DFT results

Calculations on CrCo3 [P4/mmm] with r²SCAN+rVV10 yield a density of states within about 0.4 eV of the Fermi level of 0.908 states/eV per atom, a spin polarisation near the Fermi level of -25.01 % and a largest spin moment on one atom of 1.933 μB. Calculations on a substitutional vanadium dopant in fcc Rh (3.7% V) with DFT-r2SCAN yield a density of states within about 0.4 eV of the Fermi level of 1.200 states/eV per atom.